crystal & space group & functional & ΔE$_f$ [eV atom⁻¹] \\
\hline
AgPd$_4$Co & P4/mmm & DFT (r2SCAN) & 0.0 \\
In$_2$CdF$_8$ & C2/m & DFT (r2SCAN) & -2.7 \\
Y2RhCuAl4 & Amm2 & DFT (r2SCAN) & -0.7 \\
C$_{10}$H$_8$N$_2$OS$_2$ & P$\bar{1}$ & r2SCAN+rVV10 & 0.0 \\